Q: What does r2SCAN+rVV10 give for the reaction Al-O + HCl → Al-Cl + H-O of one molecule with one Al-O bond in HfAl2O5 glass (at one 1.8 Å bond picked for a low transition state and for a low product, with the attacked Al bonded to 4 O, and the leaving O to 3 Al at angles of 120° and 131° to the bond, before the molecule comes) (remark: a learned potential made the glass)?
A: The Bader charge on the attacked Al atom is 2.50 e and the atoms-in-molecules (AIM) net charge of the leaving oxygen is -1.67 e.

Q: What does r2SCAN+rVV10 give for the reaction Al-O + H2 → Al-H + H-O of one molecule with one Al-O bond in amorphous Al3O3N (at one 1.79 Å bond picked as typical, with the attacked Al bonded to 2 O and 2 N, and the leaving O to 3 Al at angles of 119° and 139° to the bond, before the molecule comes) (remark: a learned potential made the glass)?
A: The Bader charge on the attacked Al atom is 2.44 e and the atoms-in-molecules (AIM) net charge of the leaving oxygen is -1.68 e.